At the HSE06 on r²SCAN geometries level, SiGe (F-43m) with Sn on 3.7% of the Si sites (8.7×10²⁰ cm⁻³) (ordered alloy, periodic array of neutral dopants, at the undoped r2SCAN lattice, no spin-orbit coupling) (remark: not checked against measurements) shows a number of free carriers per dopant in the host's bands of 0.00, a calculated band gap of the undoped host of 1.100 eV and a calculated gap between the doped cell's filled and empty bands (at the sampled k-points) of 1.047 eV. At the HSE06 on r²SCAN geometries level, the 3C polytype of SiC (F-43m) with tin substituting for 3.12% of the carbon at a dopant density of 1.5×10²¹ cm⁻³ (periodic array of neutral dopants, at the undoped r2SCAN lattice, no spin-orbit coupling) (remark: not checked against measurements) shows a number of free carriers per dopant in the host's bands of 0.00, a calculated band gap of the undoped host of 2.223 eV and a calculated gap between the doped cell's filled and empty bands (at the sampled k-points) of 0.833 eV. According to r2SCAN meta-GGA, GaN (P63mc) with Si on 6.25% of the N sites (2.7×10²¹ cm⁻³) (periodic array of neutral dopants, at the undoped r2SCAN lattice, no spin-orbit coupling) (remark: not checked against measurements; one dopant per cell can't show mixed charge states) has a number of free carriers per dopant in the host's bands of 0.00. According to TASK on r²SCAN geometries, InGaZnO₄:Sb (R3m) at a doping concentration of 4.9×10²⁰ cm⁻³ (4% of Ga replaced) (crystal with Ga and Zn in separate layers, periodic array of neutral dopants, at the undoped r2SCAN lattice, no spin-orbit coupling) (remark: not checked against measurements; one dopant per cell can't show mixed charge states) has a number of free carriers per dopant in the host's bands of 0.00. According to HSE06 on r²SCAN geometries, 3C-SiC (F-43m) with Ga on 3.12% of the C sites (1.5×10²¹ cm⁻³) (periodic array of neutral dopants, at the undoped r2SCAN lattice, no spin-orbit coupling) (remark: not checked against measurements; one dopant per cell can't show mixed charge states) has a number of free carriers per dopant in the host's bands of 0.00. At the HSE06 on r²SCAN geometries level, In₂O₃ (Ia-3) doped on In sites at an atomic ratio Sc/(Sc + In) = 6.25% (1.9×10²¹ cm⁻³) (periodic array of neutral dopants, site beside 6 O, at the undoped r2SCAN lattice, site symmetry 2, no spin-orbit coupling) (remark: not checked against measurements; another form is close in energy, and other methods may prefer it) shows a number of free carriers per dopant in the host's bands of 0.00 and a calculated gap between the doped cell's filled and empty bands (at the sampled k-points) of 2.743 eV. At the TASK on r²SCAN geometries level, InGaZnO₄ (R3m) containing 1.4×10²¹ cm⁻³ of Mg_Zn defects (11.1% of Zn sites) (crystal with Ga and Zn in separate layers, periodic array of neutral dopants, at the undoped r2SCAN lattice, no spin-orbit coupling) (remark: not checked against measurements) shows a number of free carriers per dopant in the host's bands of 0.00. According to LAK on r²SCAN geometries, 3C-SiC (space group F-43m) with 1.56% of the Si atoms replaced by Ge (7.6×10²⁰ cm⁻³) (periodic array of neutral dopants, at the undoped r2SCAN lattice, no spin-orbit coupling) (remark: not checked against measurements) has a number of free carriers per dopant in the host's bands of 0.00. According to TASK on r²SCAN geometries, bulk SiGe (F-43m) in which 0.926% of the germanium sites are occupied by tin (impurity density 2.2×10²⁰ cm⁻³) (ordered alloy, periodic array of neutral dopants, at the undoped r2SCAN lattice, no spin-orbit coupling) (remark: not checked against measurements) has a number of free carriers per dopant in the host's bands of 0.00. According to r2SCAN meta-GGA, bulk SiGe (F-43m) in which 1.56% of the germanium sites are occupied by carbon (impurity density 3.7×10²⁰ cm⁻³) (ordered alloy, periodic array of neutral dopants, at the undoped r2SCAN lattice, no spin-orbit coupling) (remark: not checked against measurements) has a number of free carriers per dopant in the host's bands of 0.00. According to LAK on r²SCAN geometries, tetragonal SnO₂ (P42/mnm) doped with 5.7×10²⁰ cm⁻³ Si (2.08% of the Sn sites) (periodic array of neutral dopants, at the undoped r2SCAN lattice, no spin-orbit coupling) (remark: not checked against measurements) has a number of free carriers per dopant in the host's bands of 0.00. According to LAK on r²SCAN geometries, bulk SiGe (F-43m) in which 3.7% of the silicon sites are occupied by carbon (impurity density 8.7×10²⁰ cm⁻³) (ordered alloy, periodic array of neutral dopants, at the undoped r2SCAN lattice, no spin-orbit coupling) (remark: not checked against measurements) has a number of free carriers per dopant in the host's bands of 0.00. At the TASK on r²SCAN geometries level, 3C-SiC (F-43m) with Al on 3.7% of the C sites (1.8×10²¹ cm⁻³) (periodic array of neutral dopants, at the undoped r2SCAN lattice, no spin-orbit coupling) (remark: not checked against measurements; one dopant per cell can't show mixed charge states) shows a number of free carriers per dopant in the host's bands of 0.00. According to LAK on r²SCAN geometries, tetragonal SnO₂ (P42/mnm) doped with 5.7×10²⁰ cm⁻³ Mo (2.08% of the Sn sites) (periodic array of neutral dopants, at the undoped r2SCAN lattice, no spin-orbit coupling) (remark: not checked against measurements; one dopant per cell can't show mixed charge states) has a number of free carriers per dopant in the host's bands of 0.00. According to TASK on r²SCAN geometries, InGaZnO4 (R3m) with Y on 25% of the In sites (3.1×10²¹ cm⁻³) (crystal with Ga and Zn in separate layers, periodic array of neutral dopants, at the undoped r2SCAN lattice, no spin-orbit coupling) (remark: not checked against measurements) has a number of free carriers per dopant in the host's bands of 0.00. According to r2SCAN meta-GGA, Sr-substituted ZnO (P63mc, Zn-site dopant fraction 6.25%, dopant concentration 2.6×10²¹ cm⁻³) (periodic array of neutral dopants, at the undoped r2SCAN lattice, no spin-orbit coupling) (remark: not checked against measurements) has a number of free carriers per dopant in the host's bands of 0.00. At the TASK on r²SCAN geometries level, bulk GaAs (F-43m) in which 3.7% of the gallium sites are occupied by carbon (impurity density 8.1×10²⁰ cm⁻³) (periodic array of neutral dopants, at the undoped r2SCAN lattice, no spin-orbit coupling) (remark: not checked against measurements; one dopant per cell can't show mixed charge states) shows a number of free carriers per dopant in the host's bands of 0.00. At the r2SCAN meta-GGA level, Ga-doped In₂O₃ (Ia-3, 4.8×10²⁰ cm⁻³, 1.56% of In sites substituted) (periodic array of neutral dopants, site beside 6 O, at the undoped r2SCAN lattice, site symmetry -3, no spin-orbit coupling) (remark: not checked against measurements; another form is close in energy, and other methods may prefer it) shows a number of free carriers per dopant in the host's bands of 0.00. According to LAK on r²SCAN geometries, nitrogen-doped diamond (Fd-3m, 1.56% of C sites substituted, 2.8×10²¹ cm⁻³) (periodic array of neutral dopants, at the undoped r2SCAN lattice, site symmetry 3m, no spin-orbit coupling) (remark: not checked against measurements; one dopant per cell can't show mixed charge states) has a number of free carriers per dopant in the host's bands of 0.00. At the r2SCAN meta-GGA level, InAs (F-43m) with B on 3.12% of the In sites (5.6×10²⁰ cm⁻³) (periodic array of neutral dopants, at the undoped r2SCAN+rVV10 lattice, no spin-orbit coupling) (remark: not checked against measurements) shows a number of free carriers per dopant in the host's bands of 0.00. At the LAK on r²SCAN geometries level, β-Ga2O3 (C2/m) with Mo on 1.67% of the Ga sites (6.3×10²⁰ cm⁻³) (periodic array of neutral dopants, site beside 6 O, at the undoped r2SCAN lattice, no spin-orbit coupling) (remark: not checked against measurements; one dopant per cell can't show mixed charge states) shows a number of free carriers per dopant in the host's bands of 0.00. At the r2SCAN meta-GGA level, InGaZnO₄ (R3m) containing 3.1×10²¹ cm⁻³ of La_In defects (25% of In sites) (crystal with Ga and Zn in separate layers, periodic array of neutral dopants, at the undoped r2SCAN lattice, no spin-orbit coupling) (remark: not checked against measurements) shows a number of free carriers per dopant in the host's bands of 0.00. According to r2SCAN meta-GGA, substitutional Ge_(1−x)Pb_x (Fd-3m, x = 3.12%, [Pb] = 1.4×10²¹ cm⁻³) (periodic array of neutral dopants, at the undoped r2SCAN lattice, no spin-orbit coupling, conduction band edge taken at L) (remark: not checked against measurements) has a number of free carriers per dopant in the host's bands of 0.00. According to TASK on r²SCAN geometries, SnO₂ (P42/mnm) doped on the Sn site at an atomic ratio Si/(Si+Sn) of 6.25% (1.7×10²¹ cm⁻³) (periodic array of neutral dopants, at the undoped r2SCAN lattice, no spin-orbit coupling) (remark: not checked against measurements) has a number of free carriers per dopant in the host's bands of 0.00. According to HSE06 on r²SCAN geometries, Si-substituted GaN (P63mc, N-site dopant fraction 2.78%, dopant concentration 1.2×10²¹ cm⁻³) (periodic array of neutral dopants, at the undoped r2SCAN lattice, no spin-orbit coupling) (remark: not checked against measurements; one dopant per cell can't show mixed charge states) has a number of free carriers per dopant in the host's bands of 0.00. At the LAK on r²SCAN geometries level, c-Ge (Fd-3m) at a substitutional Si doping level of 8.1×10²⁰ cm⁻³ (atomic fraction 1.85%) (periodic array of neutral dopants, at the undoped r2SCAN lattice, no spin-orbit coupling, conduction band edge taken at L) (remark: not checked against measurements) shows a number of free carriers per dopant in the host's bands of 0.00. At the LAK on r²SCAN geometries level, 3C-SiC (F-43m) with Ga on 3.7% of the C sites (1.8×10²¹ cm⁻³) (periodic array of neutral dopants, at the undoped r2SCAN lattice, no spin-orbit coupling) (remark: not checked against measurements; one dopant per cell can't show mixed charge states) shows a number of free carriers per dopant in the host's bands of 0.00. At the HSE06 on r²SCAN geometries level, SnO₂ (P42/mnm) doped on the Sn site at an atomic ratio Pb/(Pb+Sn) of 6.25% (1.7×10²¹ cm⁻³) (periodic array of neutral dopants, at the undoped r2SCAN lattice, no spin-orbit coupling) (remark: not checked against measurements) shows a number of free carriers per dopant in the host's bands of 0.00, a calculated band gap of the undoped host of 2.827 eV and a calculated gap between the doped cell's filled and empty bands (at the sampled k-points) of 2.671 eV. According to TASK on r²SCAN geometries, S-doped β-Ga₂O₃ (C2/m, 2.78% of O sites substituted, 1.6×10²¹ cm⁻³) (periodic array of neutral dopants, site beside 3 Ga (1 of them tetrahedral), at the undoped r2SCAN lattice, no spin-orbit coupling) (remark: not checked against measurements) has a number of free carriers per dopant in the host's bands of 0.00. According to LAK on r²SCAN geometries, β-Ga2O3 (C2/m) with B on 8.33% of the Ga sites (3.2×10²¹ cm⁻³) (periodic array of neutral dopants, site beside 4 O, at the undoped r2SCAN lattice, no spin-orbit coupling) (remark: not checked against measurements) has a number of free carriers per dopant in the host's bands of 0.00. At the TASK on r²SCAN geometries level, Ge (Fd-3m) with Sn on 1.85% of the Ge sites (8.1×10²⁰ cm⁻³) (periodic array of neutral dopants, at the undoped r2SCAN lattice, no spin-orbit coupling, conduction band edge taken at L) (remark: not checked against measurements) shows a number of free carriers per dopant in the host's bands of 0.00. At the HSE06 on r²SCAN geometries level, Sn-doped Si₃Ge (P-4m2, 2.08% of Si sites substituted, 7.5×10²⁰ cm⁻³) (ordered alloy, periodic array of neutral dopants, site beside 2 Si and 2 Ge, at the undoped r2SCAN lattice, site symmetry mm2, no spin-orbit coupling) (remark: not checked against measurements; another form is close in energy, and other methods may prefer it) shows a number of free carriers per dopant in the host's bands of 0.00 and a calculated gap between the doped cell's filled and empty bands (at the sampled k-points) of 0.872 eV.